Computed values

SrLa₂ZrO₆ (R3, No. 146), T/K = 600
functional: r2SCAN
median free path (heat carriers): 31 nm
median speed (heat carriers): 2.9 km/s
median lifetime (heat carriers): 9.1 ps